DFT results

Formula	Space group	Functional	Remark	Result
ZrCuSn	P63mc	r2SCAN-L	-	formation enthalpy -0.37 eV atom⁻¹
CaPtSiGe2	I4mm	DFT-PBEsol	-	lowest zone-center optical phonon frequency (negative if imaginary) 102.8 cm-1; phonon-limited in-plane resistivity ρab at 300 K 19.17 uOhm cm; c-axis resistivity due to electron-phonon scattering at 300 K 24.84 uOhm cm; electron-phonon interaction constant lambda 0.476; mean free path of electrons at 300 K 8.274 nm
SiTe2	Ibam	rVV10	without LO-TO splitting	top zone-centre optical mode 380 cm-1
TiW4	R-3m	DFT-HSE06	-	lowest zone-center optical phonon frequency (negative if imaginary) 162.9 cm-1